Calculated properties

Pb<sub>3</sub>Zn<sub>2</sub>S<sub>4</sub> [R-3m]
functional: r2SCAN+rVV10
ΔH<sub>f</sub>: -0.48 eV/atom

magnesium metaborate (MgB<sub>2</sub>O<sub>4</sub>) [C2/c]
functional: r²SCAN
ΔH<sub>f</sub>: -2.72 eV/atom

Zn<sub>2</sub>AuSbO<sub>6</sub> [P-1]
functional: r2SCAN+rVV10
ΔH<sub>f</sub>: -1.23 eV/atom

Au<sub>2</sub>WSiTe<sub>5</sub> [P-1]
functional: r2SCAN+rVV10
ΔH<sub>f</sub>: 0.02 eV/atom

La2In3N5 [Cm]
functional: r²SCAN
net magnetic moment μ: 0.00 μ_B/atom

Co3In3P4 [P21/m]
functional: r2SCAN+rVV10
remark: the magnetic order is undecided
largest atomic magnetic moment: 0.29 Bohr magnetons
saturation magnetisation μ_0M_s: 0.00 T
magnitude of the spin polarization at the Fermi level: 0.00 %
magnetic energy difference ΔE = E<sub>other</sub> − E<sub>FM</sub> (lowest-energy other order): -1 meV per magnetic atom

Mn<sub>3</sub>Fe<sub>4</sub>Co [I4/mmm]
functional: r²SCAN
incompressibility: 147 GPa

rutile palladium dioxide, spin-unpolarized
functional: r²SCAN
ΔH<sub>f</sub>: -0.40 eV/atom